{"formula": "BiLaRb2S4", "sg": "#10", "case": "La-site Ti, 1 in 4", "xc": "GGA-PBEsol", "net spin magnetisation per cell [μB]": 1, "maximum local spin moment [μB]": 0.767}
{"formula": "Zn5MgS3Te3", "sg": "#156", "case": "neutral Zn vacancy (site 4 of 5), 36-atom cell", "xc": "r²SCAN", "remark": "doubtful", "net spin magnetisation per cell [μB]": 0.443, "maximum local spin moment [μB]": 0.059}
{"formula": "Sr4RuGaO8", "sg": "Cmmm", "case": "neutral Sr vacancy (site 1 of 2), 28-atom cell", "xc": "r2SCAN+D3(BJ)-ATM", "remark": "not the ground state", "net spin magnetisation per cell [μB]": 4, "maximum local spin moment [μB]": 1.240}
{"formula": "thortveitite-type indium digermanate", "sg": "#12", "case": "In-site Be, 1 in 6", "xc": "r²SCAN", "net spin magnetisation per cell [μB]": 1, "maximum local spin moment [μB]": 0.152}
{"formula": "Fe2Ba3O5Br2", "sg": "#199", "case": "O-site N (4-fold site), 1 in 10", "xc": "mBEEF", "remark": "not the ground state", "net spin magnetisation per cell [μB]": 19, "maximum local spin moment [μB]": 4.022}
{"formula": "cubic perovskite strontium metasilicate", "case": "Sr-site Er, 1 in 8", "xc": "r²SCAN", "remark": "doubtful", "net spin magnetisation per cell [μB]": 2.52, "maximum local spin moment [μB]": 2.461}
{"formula": "YGaAl2N4", "sg": "Pm", "case": "Zn substituting for Ga, 1 in 4", "xc": "r²SCAN", "net spin magnetisation per cell [μB]": 1, "maximum local spin moment [μB]": 0.207}
{"formula": "tetragonal perovskite TiSnO3", "case": "Sn-site Al, 25% Al", "xc": "r2SCAN+rVV10", "net spin magnetisation per cell [μB]": 1, "maximum local spin moment [μB]": 0.274}
{"formula": "iron(IV) chloride", "sg": "#65", "case": "neutral Fe antisite on the Cl site (1-fold site), 30-atom cell", "xc": "optB88-vdW", "remark": "doubtful: the moment doesn't fit the electron count, so bands are partly filled on this k-mesh", "net spin magnetisation per cell [μB]": 3.893, "maximum local spin moment [μB]": 3.726}
{"formula": "M'-yttrium orthotantalate", "case": "Ta-site Pb, 1 in 4", "xc": "LDA", "net spin magnetisation per cell [μB]": 0.999, "maximum local spin moment [μB]": 0.177}
{"formula": "WZn2MgO6", "sg": "#146", "case": "Zn-site Al (3-fold site), 1 in 8", "xc": "AM05", "net spin magnetisation per cell [μB]": 0.982, "maximum local spin moment [μB]": 0.215}
{"formula": "In6P4AsSb", "sg": "#156", "case": "neutral Sb antisite on the In site (site 5 of 6), 36-atom cell", "xc": "GGA-PBEsol", "remark": "doubtful", "net spin magnetisation per cell [μB]": 0.129, "maximum local spin moment [μB]": 0.023}
{"formula": "caesium nitrite", "sg": "#152", "case": "N-site Ge, 16.7% Ge", "xc": "optPBE-vdW", "net spin magnetisation per cell [μB]": 1, "maximum local spin moment [μB]": 0.224}
{"formula": "AlGa3P2As2", "sg": "#6", "case": "neutral Ga vacancy (site 1 of 3), 32-atom cell", "xc": "r2SCAN+D4", "remark": "doubtful: the moment doesn't fit the electron count, so bands are partly filled on this k-mesh", "net spin magnetisation per cell [μB]": 1.889, "maximum local spin moment [μB]": 0.292}
{"formula": "CrTa2B6", "sg": "#191", "case": "neutral Cr vacancy, 36-atom cell", "xc": "GGA-PBEsol", "remark": "doubtful", "net spin magnetisation per cell [μB]": 1.292, "maximum local spin moment [μB]": 0.460}
{"formula": "Sb3O4Cl", "sg": "#13", "case": "neutral Sb vacancy (3-fold site), 32-atom cell", "xc": "GGA-PBEsol", "net spin magnetisation per cell [μB]": 1, "maximum local spin moment [μB]": 0.130}
{"formula": "chromic iodide", "sg": "#162", "case": "neutral Cr vacancy, 24-atom cell", "xc": "r2SCAN+rVV10", "net spin magnetisation per cell [μB]": 12, "maximum local spin moment [μB]": 3.146}
{"formula": "LaNa3Cl6", "sg": "#148", "case": "neutral Na vacancy (site 1 of 2), 30-atom cell", "xc": "r2SCAN+D3(BJ)-ATM", "net spin magnetisation per cell [μB]": 1, "maximum local spin moment [μB]": 0.151}
{"formula": "silicon(IV) oxide", "sg": "#12", "case": "Si-site P (site 1 of 3), 1 in 12", "xc": "BEEF-vdW", "net spin magnetisation per cell [μB]": 1, "maximum local spin moment [μB]": 0.195}
{"formula": "PbCoIrO6", "sg": "#149", "case": "neutral O self-interstitial, 27-atom cell", "xc": "LDA", "remark": "doubtful: the cells may be in different spin or electronic states, so their differences needn't come from the stated change", "net spin magnetisation per cell [μB]": 0.699}
{"formula": "beta′-molybdic oxide", "sg": "#14", "case": "Mo-site Cu (site 2 of 2), 1 in 8", "xc": "mTASK", "net spin magnetisation per cell [μB]": 5, "maximum local spin moment [μB]": 1.145}
{"formula": "double perovskite ScBa2SbO6", "case": "O-site P, 1 in 24", "xc": "GGA-PBEsol", "net spin magnetisation per cell [μB]": 1, "maximum local spin moment [μB]": 0.383}
{"formula": "Co2Ta", "sg": "#227", "case": "Co-site Cr, 1 in 16", "xc": "HSE06", "remark": "doubtful", "net spin magnetisation per cell [μB]": 33.15, "maximum local spin moment [μB]": 2.231}
{"formula": "Sr3Fe2O4Cl2", "sg": "I4/mmm", "case": "neutral Sr vacancy (8-fold site), 33-atom cell", "xc": "HSE06", "net spin magnetisation per cell [μB]": 26, "maximum local spin moment [μB]": 3.940}
{"formula": "FeSO4F", "sg": "#15", "case": "O-site Cl (site 1 of 2), 1 in 16", "xc": "r²SCAN", "remark": "not the ground state", "net spin magnetisation per cell [μB]": 19, "maximum local spin moment [μB]": 4.018}
{"formula": "Zn2SiO4", "sg": "I-42d", "case": "Ru substituting for Zn, 1 in 16", "xc": "r2SCANh", "remark": "doubtful: a missing or small moment may come from starting with too little spin, or none", "net spin magnetisation per cell [μB]": 2, "maximum local spin moment [μB]": 1.619}
{"formula": "HfNi7Mn8", "sg": "Cmmm", "case": "middle pair", "xc": "r²SCAN", "net spin magnetisation per cell [μB]": 69.72, "maximum local spin moment [μB]": 3.851}
{"formula": "Ba2SrCl6", "sg": "Immm", "case": "Sc substituting for Sr, 1 in 4", "xc": "r²SCAN", "net spin magnetisation per cell [μB]": 1, "maximum local spin moment [μB]": 0.800}
{"formula": "wolframite-type gallium orthotantalate", "sg": "#13", "case": "Ga-site Li, 1 in 4", "xc": "r2SCAN+rVV10", "net spin magnetisation per cell [μB]": 2, "maximum local spin moment [μB]": 0.348}
{"formula": "Nb4Ba5O15", "sg": "#164", "case": "Nb-site Re (6-fold site), 1 in 4", "xc": "vdW-DF-cx", "remark": "doubtful: the moment doesn't fit the electron count, so bands are partly filled on this k-mesh", "net spin magnetisation per cell [μB]": 1.6, "maximum local spin moment [μB]": 0.936}
{"formula": "Al2GaScN4", "sg": "#65", "case": "Ga-site Ge, 1 in 4", "xc": "mBEEF", "remark": "doubtful", "net spin magnetisation per cell [μB]": 0.190, "maximum local spin moment [μB]": 0.114}
{"formula": "La2S2Po", "sg": "#164", "case": "Po-site Bi, 1 in 6", "xc": "PBEsol+D3(BJ)", "remark": "doubtful: the moment doesn't fit the electron count, so bands are partly filled on this k-mesh", "net spin magnetisation per cell [μB]": 0.513, "maximum local spin moment [μB]": 0.303}